Calculated properties

According to SevenNet-0 (machine-learned potential), ordered MgS$_{0.125}$Se$_{0.875}$ (P3m1, #156) has a second-order elastic constant C$_{44}$ of 16.02 GPa, a ν$_{VRH}$ of 0.330, a longitudinal sound velocity v$_l$ (polycrystalline) of 4.812 km/s, a speed of sound (shear waves, polycrystal) of 2.422 km/s and a Debye characteristic temperature from elastic data of 271.1 K.
At the SevenNet-l3i5 (machine-learned potential) level, the Mn-Fe-Zn compound Mn$_2$FeZn$_3$ (P4/mmm, #123) (remark: not the ground state) shows a second-order elastic constant C$_{44}$ of 67.14 GPa, a highest Gamma-point phonon wavenumber of the calculated cell of 277.9 cm⁻¹, a ν$_{VRH}$ of 0.324, a longitudinal sound velocity v$_l$ (polycrystalline) of 4.706 km/s, a speed of sound (shear waves, polycrystal) of 2.402 km/s and a Debye characteristic temperature from elastic data of 336.9 K.
At the PET-MAD-S 1.6 (machine-learned potential) level, Cl$_6$CsI (R$\bar{3}$, #148) shows a second-order elastic constant C$_{44}$ of 4.98 GPa, a ν$_{VRH}$ of 0.255, a longitudinal sound velocity v$_l$ (polycrystalline) of 2.354 km/s, a speed of sound (shear waves, polycrystal) of 1.349 km/s and a Debye characteristic temperature from elastic data of 140.3 K.
At the MACE-MPA-0 (machine-learned potential) level, cadmium indate (CdIn$_2$O$_4$) (P$\bar{4}$2m, #111) shows a second-order elastic constant C$_{44}$ of 28.65 GPa and a ν$_{VRH}$ of 0.344.
According to MACE-MPA-0 (machine-learned potential), HgS$_2$Se$_2$Zn$_3$ (R3m, #160) has a second-order elastic constant C$_{44}$ of 17.13 GPa, a ν$_{VRH}$ of 0.328, a longitudinal sound velocity v$_l$ (polycrystalline) of 3.861 km/s, a speed of sound (shear waves, polycrystal) of 1.952 km/s and a Debye characteristic temperature from elastic data of 227.8 K.
At the DFT (LDA) level, rock-salt ZnS (Fm-3m) shows a second-order elastic constant C$_{44}$ of 57.08 GPa, a ν$_{VRH}$ of 0.284, a longitudinal sound velocity v$_l$ (polycrystalline) of 5.886 km/s, a speed of sound (shear waves, polycrystal) of 3.230 km/s and a Debye characteristic temperature from elastic data of 432.1 K. Experiment gives ZnS (sphalerite, F-43m) a Poisson's ratio of 0.29 (CVD material), a longitudinal speed of sound of 5.31 km/s and a transverse speed of sound of 2.56 km/s (mean value for mineral). Experiment gives ZnS (zincblende, F-43m) a Debye temperature of 315 K.
According to MACE-MPA-0 (machine-learned potential), Al$_3$AsGaP$_3$ (R3m, #160) (on the lattice of GaAl3P3Sb) has a second-order elastic constant C$_{44}$ of 38.29 GPa, a ν$_{VRH}$ of 0.247, a longitudinal sound velocity v$_l$ (polycrystalline) of 6.622 km/s, a speed of sound (shear waves, polycrystal) of 3.838 km/s and a Debye characteristic temperature from elastic data of 448.0 K.
According to MACE-MPA-0 (machine-learned potential), Ba$_2$CMo$_2$O$_5$ (P4/mmm, #123) has a second-order elastic constant C$_{44}$ of 60.33 GPa, a ν$_{VRH}$ of 0.304, a longitudinal sound velocity v$_l$ (polycrystalline) of 5.727 km/s, a speed of sound (shear waves, polycrystal) of 3.036 km/s and a Debye characteristic temperature from elastic data of 415.4 K.